Computed values

At the DD-r2SCANH with spin-orbit coupling level, GeSiSe3 in C2/m shows a bandgap difference (lowest direct − fundamental, DD-r2SCANH) of 0.03 eV.
According to r2SCAN, Hf$_{9}$N$_{8}$Te$_{8}$ in No. 166 has a formation enthalpy of -1.37 eV atom⁻¹.